Compound; Space group; Method; Formation energy [eV per atom]; experiment
lanthanum cobalt carbide (La3Co7C2); R-3m, rhombohedral; r2SCAN meta-GGA; 0.02; -
intermetallic Ca2PdAl3; R-3m, rhombohedral; r2SCAN meta-GGA; -0.56; -
intermetallic ScMgRhGa; F-43m, cubic; r2SCAN meta-GGA; -0.61; -
Tl3PaGe2Te6; C2/m, monoclinic; r²SCAN+rVV10; -0.45; -
CaNiCu; Cm; r2SCAN meta-GGA; -0.08; -
La2SbO; P4/nmm, tetragonal; r²SCAN+rVV10; -2.37; -
lanthanum cerium actinium nitride (LaCe3Ac4N8); R-3m, rhombohedral; r2SCAN meta-GGA; -1.44; -
lanthanum cobalt bromide (La7CoBr12); R-3, rhombohedral; r²SCAN+rVV10; -1.87; -
C20H34N4O8; P-1, triclinic; r²SCAN+rVV10; -0.41; -
silver cobalt vanadium sulfide (Ag2CoV2S6); C2/m, monoclinic; r2SCAN meta-GGA; -0.69; -
intermetallic W2Ga2Al7; C2/m, monoclinic; r2SCAN meta-GGA; -0.06; -
intermetallic Y3RhPd2; Cmmm, orthorhombic; r2SCAN meta-GGA; -0.88; -
intermetallic Sc2Zn3Ga; Fmmm, orthorhombic; r2SCAN meta-GGA; -0.50; -
Cs3RuF7; P4/mbm; r2SCAN meta-GGA; -2.66; -
K2HgBr4 (potassium tetrabromomercurate); Pbam, orthorhombic; r²SCAN+rVV10; -1.37; K2HgBr4 (phase not stated): formation enthalpy = -963.6 kJ/mol
potassium mercury iron chloride (KHg2FeCl8); P-1, triclinic; r²SCAN+U+rVV10; -1.08; -
indium tin selenide (In2SnSe5); P1, triclinic; r²SCAN+rVV10; -0.47; -
Sr2Rh5Cu5; Pmmm; r2SCAN meta-GGA; -0.13; -
intermetallic Fe2RuIr6; P-1, triclinic; r2SCAN meta-GGA; -0.04; -
Sr2CmOsO6; P2_1/c, monoclinic; r2SCAN meta-GGA; -2.64; -
Zr2TiNi3PdAs4; Pm, monoclinic; r2SCAN meta-GGA; -0.82; -
strontium osmium nitride (Sr3OsN3); P6_3/m, hexagonal; r2SCAN meta-GGA; -0.74; -
platinum aluminum boride (PtAl4B); I4_1/amd, tetragonal; r2SCAN meta-GGA; -0.48; -
Cs2Rb3AuP2; P63/mmc; r²SCAN+rVV10; -0.47; -